DFT results

WRh5 (space group Amm2), neutral rhodium-site vacancy (site 5 of 5), supercell of 36 atoms by PBEsol => D(E) averaged from about 0.4 eV below to about 0.4 eV above EF 1.056 states/eV per atom
AuIn (space group P63/mmc), substitutional mercury on the indium site, 1 out of 16 by HSE06 => D(E) averaged from about 0.4 eV below to about 0.4 eV above EF 0.364 states/eV per atom
ScTi3 (space group P63/mmc), neutral titanium-site vacancy, supercell of 24 atoms by vdW-DF3-opt1 => D(E) averaged from about 0.4 eV below to about 0.4 eV above EF 1.421 states/eV per atom
Pd4Ag3Cu (space group C2/m) by BEEF-vdW => D(E) averaged from about 0.4 eV below to about 0.4 eV above EF 0.552 states/eV per atom
TaNb2MoC2 (space group P3m1), Sn substituting for Ta, 1 in 4 by HSE06 => D(E) averaged from about 0.4 eV below to about 0.4 eV above EF 0.264 states/eV per atom
Ti8Al3 (space group C2/m), substitutional indium on the aluminum site (next to 12 Ti), 1 out of 9 by BEEF-vdW => D(E) averaged from about 0.4 eV below to about 0.4 eV above EF 1.113 states/eV per atom
V2MoAu (space group P4/mmm) by vdW-DF3-opt2 => D(E) averaged from about 0.4 eV below to about 0.4 eV above EF 1.109 states/eV per atom
Ti4ZnN2 (space group Cmcm), neutral titanium-site vacancy (14-fold site), supercell of 42 atoms by PBEsol => D(E) averaged from about 0.4 eV below to about 0.4 eV above EF 0.527 states/eV per atom
CuSbSnS4 (space group Imma), neutral interstitial sulfur, supercell of 28 atoms by r²SCAN => D(E) averaged from about 0.4 eV below to about 0.4 eV above EF 0.118 states/eV per atom
Sc4Ga3Ge (space group Pmm2), neutral scandium-site vacancy (next to 5 Ga and 2 Ge), supercell of 32 atoms by r²SCAN => D(E) averaged from about 0.4 eV below to about 0.4 eV above EF 0.656 states/eV per atom
CrMnSe4, freestanding sheet by GAM => D(E) averaged from about 0.4 eV below to about 0.4 eV above EF 0.400 states/eV per atom, spin polarization near the Fermi level 61.16 %, largest single-site spin moment (m_max) 3.439 μ_B
TaNbPt6 (space group Pmm2) by N12 => D(E) averaged from about 0.4 eV below to about 0.4 eV above EF 0.571 states/eV per atom